Relaxed structures from a DFT study of Na on Zn's site at the intrinsic stacking fault on (111) in ZnS (F-43m)

They can include metastable forms and reference structures, such as a clean host or a free molecule. Learned potentials proposed many of the starting structures, and made any amorphous part.

A guest at one site (NaS96Zn95, charge -1), relaxed in r2SCAN:
192
Lattice="11.4345 -6.6017 0 0 13.2034 0 0 0 24.9151" pbc="T T T"
S 5.716 -3.301 2.317
S 9.531 -3.302 2.323
S 0 0 2.321
S 3.812 0 2.321
S 7.622 0.001 2.317
S 1.906 3.301 2.321
S 5.715 3.299 2.323
S 9.531 3.301 2.317
S 0 6.6 2.317
S 3.812 6.6 2.317
S 7.624 6.603 2.317
S 1.906 9.905 2.323
Zn 7.621 -4.399 3.099
Zn 1.906 -1.097 3.108
Zn 5.718 -1.101 3.102
Zn 9.526 -1.1 3.099
Zn 0.003 2.199 3.108
Zn 3.809 2.199 3.108
Zn 7.625 2.202 3.099
Zn 1.906 5.502 3.102
Zn 5.72 5.502 3.099
Zn 9.528 5.501 3.102
Zn 0.001 8.799 3.099
Zn 3.811 8.799 3.099
S 7.617 -4.396 5.423
S 1.906 -1.096 5.432
S 5.716 -1.099 5.427
S 9.521 -1.098 5.423
S 0.004 2.198 5.432
S 3.808 2.198 5.432
S 7.629 2.206 5.423
S 1.906 5.499 5.427
S 5.725 5.504 5.423
S 9.531 5.502 5.427
S 0.002 8.794 5.423
S 3.81 8.794 5.423
Zn 9.523 -5.495 6.205
Zn 7.619 -2.198 6.221
Zn 11.426 -2.199 6.205
Zn 5.723 1.107 6.206
Zn 9.529 1.1 6.215
Zn 3.82 4.403 6.205
Zn 7.627 4.403 6.221
Zn 1.906 7.698 6.221
Zn 5.717 7.702 6.215
Zn 0.003 10.994 6.205
Zn 3.809 10.994 6.205
Zn 1.906 1.1 6.252
S 9.512 -5.49 8.521
S 7.62 -2.198 8.546
S 11.417 -2.191 8.521
S 5.735 1.111 8.521
S 9.529 1.1 8.537
S 3.83 4.411 8.521
S 7.627 4.403 8.546
S 1.906 7.698 8.546
S 5.717 7.702 8.537
S 0.001 10.982 8.521
S 3.811 10.982 8.521
S 1.906 1.1 8.57
Zn 9.529 -3.301 9.34
Zn 3.844 -0.018 9.32
Zn 7.623 0.004 9.336
Zn 11.431 -0.002 9.336
Zn 1.906 3.338 9.32
Zn 5.717 3.301 9.34
Zn 9.532 3.299 9.336
Zn 3.815 6.6 9.336
Zn 7.623 6.605 9.336
Zn 11.402 6.583 9.32
Zn 1.906 9.903 9.34
Zn 5.714 9.901 9.336
S 4.001 -0.11 11.589
S 1.906 3.52 11.589
S 11.245 6.492 11.589
S 9.539 -3.307 11.673
S 7.667 -0.013 11.666
S 11.424 0.045 11.666
S 5.707 3.295 11.673
S 9.496 3.269 11.666
S 3.823 6.646 11.666
S 7.579 6.589 11.666
S 1.906 9.914 11.673
S 5.75 9.871 11.666
Zn 3.848 -2.214 12.438
Zn 7.634 -2.207 12.442
Na 1.906 1.101 12.433
Zn 5.747 1.075 12.438
Zn 0.007 4.44 12.438
Zn 3.805 4.44 12.438
Zn 7.612 4.395 12.443
Zn 11.398 4.387 12.437
Zn 1.906 7.715 12.442
Zn 9.499 7.677 12.438
Zn 9.529 1.1 12.465
Zn 5.717 7.702 12.465
S 3.818 -2.199 14.791
S 7.626 -2.202 14.79
S 5.719 1.094 14.791
S 9.529 1.1 14.805
S 0.005 4.406 14.791
S 3.807 4.406 14.791
S 7.62 4.399 14.79
S 11.428 4.403 14.791
S 1.906 7.705 14.79
S 5.717 7.702 14.805
S 9.527 7.696 14.791
S 1.906 1.1 15.006
Zn 5.716 -3.296 15.564
Zn 9.537 -3.306 15.552
Zn 0.003 0.002 15.602
Zn 3.809 0.002 15.602
Zn 7.618 -0.001 15.564
Zn 1.906 3.298 15.602
Zn 5.709 3.296 15.553
Zn 9.53 3.306 15.564
Zn 0.004 6.598 15.564
Zn 3.808 6.598 15.564
Zn 7.628 6.6 15.564
Zn 1.906 9.912 15.552
S 5.725 -3.302 17.908
S 9.534 -3.304 17.901
S 7.628 -0.006 17.908
S 5.712 3.298 17.901
S 9.521 3.299 17.908
S 0.003 6.609 17.908
S 3.809 6.609 17.908
S 7.618 6.596 17.908
S 1.906 9.909 17.901
S 3.835 -0.014 17.952
S 1.906 3.328 17.952
S 11.411 6.588 17.952
Zn 7.63 -4.406 18.672
Zn 1.906 -1.094 18.68
Zn 5.733 -1.11 18.699
Zn 9.536 -1.104 18.672
Zn 0.006 2.197 18.68
Zn 3.806 2.197 18.68
Zn 7.616 2.196 18.672
Zn 1.906 5.52 18.699
Zn 5.71 5.497 18.672
Zn 9.513 5.492 18.7
Zn 0 8.811 18.672
Zn 3.812 8.81 18.672
S 7.626 -4.404 21.014
S 11.433 -4.401 21.025
S 5.727 -1.106 21.036
S 9.532 -1.102 21.014
S 3.813 2.201 21.025
S 7.62 2.198 21.014
S 1.906 5.513 21.036
S 5.714 5.5 21.014
S 9.519 5.496 21.036
S -0.001 8.806 21.014
S 3.812 8.806 21.014
S 1.906 12.102 21.025
Zn 9.529 -5.503 21.793
Zn 3.812 -2.2 21.793
Zn 7.633 -2.206 21.796
Zn 1.906 1.1 21.793
Zn 5.717 1.099 21.793
Zn 9.529 1.1 21.784
Zn 0.002 4.401 21.793
Zn 3.81 4.401 21.793
Zn 7.613 4.395 21.796
Zn 1.906 7.713 21.796
Zn 5.717 7.702 21.784
Zn -0.001 11.004 21.793
S 9.529 -5.502 24.129
S 3.812 -2.201 24.129
S 7.628 -2.203 24.13
S 1.906 1.1 24.13
S 5.717 1.1 24.129
S 9.529 1.1 24.121
S 0 4.401 24.129
S 3.811 4.401 24.129
S 7.619 4.398 24.13
S 1.906 7.707 24.13
S 5.717 7.702 24.121
S 0 11.003 24.129
Zn 5.718 -3.302 24.901
Zn 9.532 -3.303 24.909
Zn 0 0 24.906
Zn 3.811 0 24.906
Zn 7.624 -0.001 24.901
Zn 1.906 3.301 24.906
Zn 5.714 3.299 24.909
Zn 9.528 3.3 24.901
Zn 0 6.603 24.901
Zn 3.812 6.603 24.901
Zn 7.622 6.601 24.901
Zn 1.906 9.906 24.909

A guest at one site (NaS96Zn95, charge -1), relaxed in r2SCAN:
192
Lattice="11.4345 -6.6017 0 0 13.2034 0 0 0 24.9151" pbc="T T T"
Zn 7.623 0 -0.002
Zn 3.812 6.602 -0.002
S 5.702 -3.292 2.308
S 9.528 -3.303 2.312
S 0 0 2.316
S 3.81 0.002 2.312
S 7.623 0 2.326
S 1.907 3.298 2.312
S 5.733 3.31 2.308
S 9.532 3.301 2.312
S 0 6.583 2.308
S 3.812 6.602 2.326
S 7.625 6.604 2.312
S 1.904 9.903 2.312
Zn 7.608 -4.393 3.079
Zn 1.905 -1.1 3.109
Zn 5.711 -1.096 3.11
Zn 9.528 -1.108 3.11
Zn 0 2.2 3.109
Zn 3.827 2.209 3.079
Zn 7.63 2.203 3.11
Zn 1.907 5.494 3.11
Zn 5.724 5.506 3.11
Zn 9.53 5.502 3.109
Zn 0 8.785 3.079
Zn 3.805 8.805 3.11
S 7.591 -4.383 5.39
S 1.899 -1.096 5.426
S 5.706 -1.092 5.435
S 9.528 -1.115 5.435
S 0 2.192 5.426
S 3.844 2.219 5.39
S 7.637 2.206 5.435
S 1.908 5.487 5.435
S 5.729 5.51 5.435
S 9.536 5.505 5.426
S 0 8.765 5.39
S 3.799 8.808 5.435
Zn 9.494 -5.482 6.201
Zn 3.795 -2.191 6.229
Zn 7.61 -2.201 6.216
Zn 1.941 1.12 6.201
Zn 5.724 1.112 6.216
Zn 9.536 1.089 6.216
Zn 0 4.382 6.229
Zn 3.825 4.401 6.216
Zn 7.64 4.411 6.229
Zn 1.899 7.691 6.216
Zn 5.711 7.714 6.217
Zn 0 10.963 6.201
S 9.357 -5.402 8.47
S 7.589 -2.174 8.544
S 5.759 1.117 8.544
S 9.523 1.056 8.544
S 2.079 1.2 8.469
S 3.847 4.428 8.544
S 1.912 7.658 8.544
S 5.677 7.718 8.544
S 0 10.803 8.47
S 3.8 -2.194 8.558
S 0 4.387 8.558
S 7.635 4.408 8.558
Zn 5.703 -3.293 9.326
Zn 9.491 -3.293 9.313
Zn 3.838 0.028 9.312
Zn 7.624 0 9.334
Zn 1.944 3.309 9.312
Zn 5.732 3.309 9.326
Zn 9.541 3.264 9.313
Zn 0 6.585 9.326
Zn 3.812 6.601 9.334
Zn 7.597 6.63 9.312
Zn 1.894 9.865 9.313
Na 0.001 0 9.353
S 5.715 -3.299 11.673
S 9.524 -3.303 11.669
S 3.813 0.006 11.669
S 7.623 0 11.677
S 1.912 3.299 11.669
S 5.721 3.302 11.673
S 9.534 3.297 11.669
S 0 6.598 11.673
S 3.812 6.601 11.677
S 7.622 6.607 11.669
S 1.902 9.898 11.669
S 0 -0.001 11.91
Zn 3.803 -2.195 12.439
Zn 7.627 -2.204 12.445
Zn 5.713 1.098 12.445
Zn 9.53 1.104 12.445
Zn 0 4.39 12.439
Zn 3.808 4.398 12.445
Zn 7.633 4.406 12.439
Zn 1.905 7.706 12.445
Zn 5.722 7.7 12.445
Zn 9.526 -5.5 12.49
Zn 1.909 1.102 12.49
Zn 0 10.999 12.49
S 9.506 -5.489 14.842
S 3.809 -2.199 14.793
S 7.621 -2.198 14.794
S 1.929 1.113 14.842
S 5.721 1.101 14.794
S 9.528 1.096 14.794
S 0 4.398 14.793
S 3.815 4.403 14.794
S 7.626 4.402 14.793
S 1.907 7.698 14.794
S 5.714 7.703 14.794
S 0 10.976 14.842
Zn 0 0 15.542
Zn 5.715 -3.299 15.561
Zn 9.525 -3.291 15.58
Zn 3.823 -0.002 15.58
Zn 7.623 0 15.563
Zn 1.91 3.311 15.58
Zn 5.721 3.302 15.561
Zn 9.522 3.292 15.58
Zn 0 6.598 15.561
Zn 3.812 6.602 15.563
Zn 7.612 6.599 15.58
Zn 1.913 9.894 15.58
S 5.72 -3.302 17.904
S 9.529 -3.294 17.918
S 0 0 17.9
S 3.818 -0.004 17.918
S 7.623 0 17.905
S 1.906 3.308 17.918
S 5.716 3.3 17.904
S 9.523 3.297 17.918
S 0 6.604 17.904
S 3.812 6.602 17.905
S 7.617 6.598 17.918
S 1.912 9.899 17.918
Zn 7.624 -4.402 18.68
Zn 1.902 -1.098 18.676
Zn 5.723 -1.104 18.683
Zn 9.53 -1.094 18.683
Zn 0 2.196 18.676
Zn 3.811 2.2 18.68
Zn 7.618 2.198 18.683
Zn 1.905 5.508 18.683
Zn 5.713 5.498 18.683
Zn 9.533 5.504 18.676
Zn 0 8.803 18.68
Zn 3.818 8.8 18.683
S 7.623 -4.401 21.017
S 1.905 -1.1 21.013
S 5.72 -1.101 21.017
S 9.529 -1.098 21.017
S 0 2.199 21.013
S 3.812 2.201 21.017
S 7.621 2.199 21.017
S 1.906 5.504 21.017
S 5.715 5.5 21.017
S 9.53 5.502 21.013
S 0 8.802 21.017
S 3.814 8.801 21.017
Zn 9.53 -5.502 21.791
Zn 3.811 -2.2 21.787
Zn 7.625 -2.201 21.795
Zn 1.905 1.1 21.791
Zn 5.717 1.099 21.795
Zn 9.528 1.102 21.795
Zn 0 4.4 21.787
Zn 3.81 4.401 21.795
Zn 7.625 4.402 21.787
Zn 1.907 7.703 21.795
Zn 5.719 7.701 21.795
Zn 0 11.004 21.791
S 9.529 -5.502 24.121
S 3.808 -2.199 24.116
S 7.623 -2.2 24.126
S 1.906 1.1 24.121
S 5.719 1.1 24.126
S 9.528 1.099 24.126
S 0 4.397 24.116
S 3.813 4.402 24.126
S 7.627 4.403 24.116
S 1.907 7.701 24.126
S 5.716 7.702 24.126
S 0 11.003 24.121
Zn 5.712 -3.297 24.899
Zn 9.53 -3.301 24.903
Zn 0 0 24.906
Zn 3.811 0 24.903
Zn 1.905 3.3 24.903
Zn 5.724 3.304 24.899
Zn 9.529 3.302 24.903
Zn 0 6.595 24.899
Zn 7.624 6.601 24.903
Zn 1.906 9.903 24.903

A guest at one site (NaS96Zn95, charge -1), relaxed in r2SCAN:
192
Lattice="11.4345 -6.6017 0 0 13.2034 0 0 0 24.9151" pbc="T T T"
S 5.723 -3.304 2.327
S 9.53 -3.301 2.327
S 0 0 2.327
S 3.812 -0.001 2.327
S 7.623 0 2.316
S 1.906 3.301 2.327
S 5.713 3.298 2.327
S 9.529 3.301 2.327
S 0 6.607 2.327
S 3.812 6.601 2.316
S 7.623 6.601 2.327
S 1.907 9.903 2.327
Zn 7.627 -4.403 3.107
Zn 1.906 -1.1 3.104
Zn 5.72 -1.101 3.097
Zn 9.529 -1.099 3.097
Zn 0 2.2 3.104
Zn 3.808 2.198 3.107
Zn 7.622 2.199 3.097
Zn 1.907 5.503 3.097
Zn 5.716 5.501 3.097
Zn 9.53 5.501 3.104
Zn 0 8.806 3.107
Zn 3.813 8.801 3.097
S 7.626 -4.403 5.437
S 1.906 -1.1 5.435
S 5.719 -1.099 5.427
S 9.528 -1.1 5.427
S 0 2.2 5.435
S 3.809 2.199 5.437
S 7.624 2.199 5.427
S 1.908 5.501 5.427
S 5.717 5.503 5.427
S 9.53 5.502 5.435
S 0 8.805 5.437
S 3.811 8.8 5.427
Zn 9.532 -5.503 6.224
Zn 3.814 -2.202 6.207
Zn 7.622 -2.2 6.212
Zn 1.903 1.098 6.224
Zn 5.719 1.101 6.212
Zn 9.53 1.099 6.212
Zn 0 4.403 6.207
Zn 3.813 4.401 6.212
Zn 7.621 4.4 6.207
Zn 1.906 7.7 6.212
Zn 5.717 7.703 6.212
Zn 0 11.006 6.224
S 9.532 -5.503 8.549
S 3.817 -2.204 8.53
S 7.619 -2.199 8.536
S 1.904 1.099 8.549
S 5.721 1.103 8.536
S 9.53 1.096 8.536
S 0.001 4.406 8.53
S 3.816 4.403 8.536
S 7.619 4.398 8.531
S 1.906 7.697 8.536
S 5.714 7.704 8.536
S 0.001 11.005 8.549
Zn 5.718 -3.301 9.337
Zn 9.529 -3.294 9.322
Zn 3.818 -0.004 9.322
Zn 7.624 0 9.333
Zn 1.906 3.308 9.322
Zn 5.717 3.3 9.337
Zn 9.523 3.297 9.322
Zn 0 6.602 9.337
Zn 3.812 6.602 9.333
Zn 7.617 6.598 9.322
Zn 1.913 9.899 9.321
Zn 0.001 0 9.369
S 9.531 -3.28 11.641
S 3.83 -0.012 11.641
S 1.905 3.322 11.641
S 9.51 3.291 11.641
S 7.606 6.59 11.641
S 1.925 9.893 11.641
S 5.723 -3.304 11.665
S 0.001 0 11.692
S 7.624 0 11.658
S 5.713 3.298 11.665
S 0.001 6.607 11.665
S 3.812 6.602 11.658
Zn 9.497 -5.483 12.442
Zn 1.939 1.119 12.442
Zn 0.001 10.965 12.442
Zn 3.813 -2.201 12.459
Zn 7.627 -2.199 12.459
Zn 5.718 1.096 12.459
Zn 9.526 1.102 12.459
Zn 0.001 4.402 12.459
Zn 3.808 4.403 12.459
Zn 7.622 4.4 12.459
Zn 1.91 7.704 12.459
Zn 5.718 7.698 12.459
S 9.339 -5.392 14.71
S 2.097 1.21 14.71
S 0.001 10.783 14.711
S 3.805 -2.197 14.791
S 7.593 -2.17 14.789
S 5.76 1.111 14.788
S 9.518 1.058 14.788
S 0 4.393 14.791
S 3.843 4.432 14.788
S 7.63 4.405 14.791
S 1.918 7.66 14.788
S 5.676 7.713 14.789
Na 0 0 15.545
Zn 5.709 -3.296 15.559
Zn 9.498 -3.286 15.555
Zn 3.841 0.019 15.555
Zn 7.623 0 15.581
Zn 1.938 3.316 15.555
Zn 5.727 3.306 15.559
Zn 9.532 3.266 15.555
Zn 0 6.591 15.559
Zn 3.812 6.602 15.581
Zn 7.595 6.621 15.555
Zn 1.904 9.868 15.555
S 5.722 -3.304 17.903
S 9.536 -3.296 17.905
S 3.813 -0.009 17.905
S 7.623 0 17.918
S 1.899 3.306 17.904
S 5.713 3.298 17.903
S 9.521 3.304 17.905
S 0 6.607 17.903
S 3.812 6.602 17.918
S 7.622 6.593 17.905
S 1.914 9.906 17.905
S 0.001 0 18.117
Zn 7.635 -4.408 18.663
Zn 1.902 -1.098 18.717
Zn 5.713 -1.103 18.675
Zn 9.533 -1.103 18.675
Zn 0 2.196 18.717
Zn 3.8 2.194 18.663
Zn 7.624 2.205 18.675
Zn 1.902 5.498 18.675
Zn 5.722 5.499 18.675
Zn 9.533 5.504 18.717
Zn 0 8.815 18.663
Zn 3.812 8.807 18.675
S 7.629 -4.405 21.012
S 5.723 -1.107 21.021
S 9.532 -1.093 21.021
S 3.806 2.197 21.012
S 7.616 2.199 21.021
S 1.903 5.509 21.021
S 5.713 5.495 21.021
S 0 8.808 21.012
S 3.82 8.801 21.021
S 1.93 -1.114 21.066
S 0 2.227 21.066
S 9.506 5.488 21.066
Zn 9.534 -5.504 21.794
Zn 3.828 -2.21 21.812
Zn 7.631 -2.205 21.784
Zn 1.901 1.097 21.794
Zn 5.71 1.096 21.784
Zn 9.529 1.109 21.784
Zn 0 4.42 21.812
Zn 3.804 4.397 21.784
Zn 7.607 4.391 21.812
Zn 1.906 7.71 21.784
Zn 5.725 7.697 21.784
Zn 0 11.008 21.794
S 9.528 -5.501 24.139
S 3.822 -2.207 24.149
S 7.627 -2.202 24.126
S 1.907 1.101 24.139
S 5.714 1.097 24.126
S 9.529 1.104 24.126
S 0 4.412 24.149
S 3.808 4.399 24.126
S 7.613 4.395 24.149
S 1.907 7.706 24.126
S 5.721 7.699 24.126
S 0 11.001 24.139
Zn 5.728 -3.307 24.908
Zn 9.531 -3.301 24.907
Zn 0 0 24.906
Zn 3.811 -0.002 24.907
Zn 7.623 0 24.895
Zn 1.905 3.301 24.907
Zn 5.707 3.295 24.908
Zn 9.528 3.302 24.907
Zn 0 6.613 24.908
Zn 3.812 6.601 24.895
Zn 7.624 6.6 24.907
Zn 1.907 9.903 24.907

A guest at one site (NaS96Zn95, charge -1), relaxed in r2SCAN:
192
Lattice="11.4345 -6.6017 0 0 13.2034 0 0 0 24.9151" pbc="T T T"
Zn 5.71 -3.298 -0.002
Zn 7.617 0.005 -0.002
Zn 9.536 3.304 -0.002
Zn -0.001 6.594 -0.002
Zn 3.813 6.594 -0.002
Zn 7.629 6.607 -0.002
S 9.496 -3.282 2.277
S 0.007 0.004 2.313
S 3.805 0.004 2.313
S 7.612 0.009 2.322
S 11.433 -0.014 2.322
S 1.906 3.293 2.313
S 5.75 3.32 2.277
S 9.542 3.307 2.322
S 3.814 6.588 2.322
S 7.634 6.611 2.322
S 1.906 9.865 2.277
S 5.704 9.908 2.322
Zn 7.617 -4.389 3.105
Zn 11.399 -4.38 3.088
Zn 5.702 -1.091 3.115
Zn 9.516 -1.1 3.105
Zn 3.847 2.221 3.088
Zn 7.629 2.213 3.105
Zn 1.906 5.483 3.115
Zn 5.731 5.501 3.105
Zn 9.545 5.511 3.115
Zn 0.007 8.792 3.105
Zn 3.805 8.792 3.105
Zn 1.906 12.063 3.088
S 11.261 -4.301 5.357
S 5.708 -1.095 5.443
S 9.496 -1.073 5.433
S 7.663 2.216 5.433
S 11.428 2.159 5.433
S 3.985 2.301 5.357
S 1.906 5.491 5.443
S 5.75 5.529 5.433
S 9.538 5.507 5.443
S 3.818 8.761 5.433
S 7.583 8.818 5.433
S 1.906 11.903 5.357
Zn 9.504 -5.477 6.196
Zn 7.61 -2.193 6.209
Zn 11.401 -2.191 6.196
Na 1.906 1.101 6.229
Zn 5.743 1.125 6.196
Zn 9.529 1.101 6.218
Zn 3.846 4.411 6.196
Zn 7.636 4.409 6.209
Zn 1.906 7.688 6.209
Zn 5.717 7.702 6.218
Zn 0.009 10.969 6.196
Zn 3.803 10.969 6.196
S 3.817 -2.198 8.549
S 5.718 1.095 8.549
S 0.005 4.405 8.549
S 3.807 4.405 8.549
S 11.429 4.404 8.549
S 9.528 7.697 8.549
S 7.626 -2.202 8.553
S 9.529 1.101 8.557
S 7.62 4.4 8.553
S 1.906 7.706 8.553
S 5.717 7.702 8.557
S 1.906 1.101 8.785
Zn 5.714 -3.297 9.323
Zn 9.539 -3.306 9.318
Zn 7.618 0.002 9.323
Zn 5.707 3.295 9.319
Zn 9.532 3.305 9.323
Zn 0.001 6.598 9.323
Zn 3.811 6.597 9.323
Zn 7.628 6.604 9.323
Zn 1.906 9.915 9.318
Zn -0.001 0 9.369
Zn 3.813 0 9.369
Zn 1.906 3.303 9.369
S 5.72 -3.302 11.673
S 9.531 -3.301 11.673
S 3.834 -0.013 11.721
S 7.626 -0.001 11.673
S 1.906 3.328 11.721
S 5.715 3.3 11.673
S 9.526 3.299 11.673
S 0 6.605 11.673
S 3.812 6.605 11.673
S 7.62 6.601 11.673
S 11.412 6.589 11.721
S 1.906 9.905 11.673
Zn 7.626 -2.202 12.446
Zn 1.906 1.101 12.426
Zn 9.529 1.101 12.446
Zn 7.621 4.4 12.446
Zn 1.906 7.705 12.446
Zn 5.717 7.702 12.446
Zn 11.427 -2.192 12.464
Zn 5.729 1.104 12.464
Zn 3.82 4.41 12.464
Zn 11.431 4.391 12.464
Zn 9.518 7.705 12.464
Zn 3.815 10.992 12.464
S 9.524 -5.497 14.806
S 7.621 -2.199 14.792
S 11.429 -2.198 14.806
S 1.906 1.101 14.787
S 5.723 1.105 14.806
S 9.529 1.101 14.791
S 3.818 4.404 14.806
S 7.625 4.403 14.792
S 1.906 7.701 14.792
S 5.717 7.702 14.791
S 0.001 10.997 14.806
S 3.811 10.997 14.806
Zn 5.719 -3.303 15.57
Zn 9.524 -3.297 15.576
Zn 0.003 0.002 15.561
Zn 3.809 0.002 15.561
Zn 7.626 0 15.57
Zn 1.906 3.298 15.561
Zn 5.723 3.304 15.576
Zn 9.527 3.299 15.57
Zn -0.001 6.605 15.57
Zn 3.813 6.605 15.57
Zn 7.62 6.602 15.57
Zn 1.906 9.897 15.576
S 5.719 -3.302 17.904
S 9.527 -3.299 17.91
S 0.001 0.001 17.899
S 3.811 0.001 17.899
S 7.625 0 17.904
S 1.906 3.3 17.899
S 5.719 3.302 17.91
S 9.528 3.3 17.904
S -0.001 6.604 17.904
S 3.812 6.604 17.904
S 7.621 6.602 17.904
S 1.906 9.901 17.91
Zn 7.622 -4.402 18.684
Zn 1.906 -1.098 18.678
Zn 5.716 -1.099 18.674
Zn 9.53 -1.099 18.684
Zn 0.001 2.2 18.678
Zn 3.81 2.2 18.678
Zn 7.624 2.2 18.684
Zn 11.433 2.201 18.684
Zn 1.906 5.5 18.674
Zn 5.717 5.503 18.684
Zn 9.531 5.503 18.674
Zn 3.813 8.803 18.684
S 7.621 -4.401 21.014
S 1.906 -1.099 21.008
S 5.714 -1.098 21.003
S 9.528 -1.098 21.014
S 0.001 2.201 21.008
S 3.811 2.201 21.008
S 7.625 2.201 21.014
S 1.906 5.498 21.003
S 5.718 5.503 21.014
S 9.533 5.504 21.003
S -0.001 8.801 21.014
S 3.813 8.801 21.014
Zn 9.53 -5.501 21.791
Zn 3.811 -2.199 21.791
Zn 7.617 -2.196 21.787
Zn 1.906 1.101 21.794
Zn 5.717 1.1 21.791
Zn 9.529 1.101 21.802
Zn 0.001 4.401 21.791
Zn 3.811 4.401 21.791
Zn 7.63 4.405 21.787
Zn 1.906 7.695 21.787
Zn 5.717 7.702 21.802
Zn 0 11.004 21.791
S 9.531 -5.499 24.115
S 3.809 -2.2 24.115
S 7.607 -2.191 24.111
S 1.906 1.101 24.118
S 5.716 1.103 24.115
S 9.529 1.101 24.13
S -0.001 4.399 24.115
S 3.813 4.399 24.115
S 7.639 4.411 24.111
S 1.906 7.684 24.111
S 5.717 7.702 24.13
S 0.003 11.004 24.115
Zn 9.514 -3.292 24.881
Zn 0.001 0.001 24.911
Zn 3.811 0.001 24.911
Zn 1.906 3.3 24.911
Zn 5.733 3.31 24.882
Zn 1.906 9.885 24.881
